Simulation summary

batisite (Na2BaTi2Si4O14) (Ima2) by DFT-r2SCAN => maximum electronic contribution to the Pockels coefficient 2.33 pm/V
tetragonal aluminum titanium niobium oxide AlTiNbO6 (P42nm) by DFT-r2SCAN => maximum electronic contribution to the Pockels coefficient 0.48 pm/V